Simulation summary

* Ti6ZnGe in Fm-3m, cubic: r2SCAN total magnetic moment per atom 0.00 μ_B/atom
* Bi2PtO4 in C2/c, monoclinic: r²SCAN+rVV10 total magnetic moment per atom 0.00 μ_B/atom